Simulation summary

Task: estimate the HSE12s result for Ni substituting for Pt in a sheet of PtPdTe3S (1 in 4).
Answer: DOS within ~0.4 eV of E_F 0.333 states/eV per atom

Q: What does r2SCAN+D3(BJ)+SOC give for trigonal PtZr2HfTe8 (#156)?
A: The DOS within ~0.4 eV of E_F is 0.270 states/eV per atom.

Task: estimate the HSE06 result for tetragonal GaNi2O4 (#141).
Answer: DOS within ~0.4 eV of E_F 0.194 states/eV per atom, spin polarization near the Fermi level 100 % and largest single-site spin moment (m_max) 1.474 μB

Task: estimate the HSE06 result for a neutral Nb vacancy (next to 8 Nb) in Nb3Mo (Fm-3m) (32-atom cell).
Answer: DOS within ~0.4 eV of E_F 0.893 states/eV per atom